Calculated properties

We ran r2SCAN+rVV10 on the reaction Ru(EtCp)(dmpd) → C14H19Ru* + H* (by C-H scission; Ru(EtCp)(dmpd) = (2,4-dimethylpentadienyl)(ethylcyclopentadienyl)ruthenium) at a full inhibitor layer of pyridine (bound by pyridine → pyridine*; 2.5 per nm²) on clean Ru(0001) (supercell area of 1.57 nm²) and found that its atoms-in-molecules (AIM) charge of the reacting Ru atom at the transition state is 0.10 e, its atoms-in-molecules (AIM) charge of the reacting C atom at the transition state is -0.25 e and its atoms-in-molecules (AIM) charge of the reacting H atom at the transition state is -0.03 e.